First-principles data

r2SCAN+rVV10 predicts that the etch step (*O)2SiCl2 + HCl(g) + H2O(g) → (*O)SiCl3 + *OH + H2O(g) (HCl breaking the Si-O back bond, with H2O as the proton's relay; once the site has reacted with 1 HCl) on α-cristobalite SiO2(101) with 4.9 Cl per nm² (1.63 nm² cell) (remark: this method missed its lab check on barriers) has a forward barrier from the adsorbed state of 1.51 eV, a ΔE‡ measured from the separated reactants of 0.85 eV, a reverse barrier from the adsorbed products of 0.64 eV and an overall barrier height (greatest energy of any state above any preceding one, desorption steps included) of 1.51 eV.
HSE06-D3(BJ)//r2SCAN+rVV10 predicts that the etch step (*N)2(*NH)Si(NH2) + HF(g) + NH3(g) → (*N)2SiF(NH2)···*NH2 + NH3(g) (HF adding across the Si-N back bond (to *NH), with NH3 as the proton's relay) on amorphous Si3N4 functionalized with NH2 (4.3/nm²) and NH (4.3/nm²) (the Si atom with initial neighbours N 1.71 Å, N 1.71 Å, N 1.81 Å, N 1.85 Å, 1.16 nm² slab cell) (remark: r2SCAN+rVV10 missed its lab check on barriers; a higher saddle may lie on the way; a lower path may exist; its edge-sharing tetrahedra may be unusually reactive; one patch of a glass that a learned potential made; one site of one small amorphous model; other bonds change too; the saddle covers only a later part of the step; the surface is metastable, as it has a lower form) has a forward barrier from the adsorbed state of 0.96 eV and a ΔE‡ measured from the separated reactants of -0.56 eV.
HSE06-D3(BJ)//r2SCAN+rVV10 gives the etch step (*Ge)(*GeH)2GeH + I(g) → (*Ge)(*GeH)2Ge• + HI(g) (I• taking H) on Ge(110), with one H on each top Ge atom (1.36 nm² cell) (remark: this method missed its lab check on barriers; a barrierless path may exist; a lower path may exist; no saddle was found; semilocal DFT tends to lower or remove radicals' barriers) a forward barrier from the adsorbed state of 0.48 eV.
RPBE//r2SCAN+rVV10 gives the reaction Si-H* + Ir(acac)3 → Si-Ir(acac)2* + Hacac (ligand exchange on a hydrogen-ended surface) on Si(100) (2×1) surface with two H per dimer, one on each dimer atom (A = 1.18 nm² per surface cell) (remark: not checked against measurements; crowded by its periodic images) an Ea, largest rise from a local minimum to a saddle point of 2.53 eV and an Ea,rev (largest minimum-to-saddle rise) of 1.00 eV.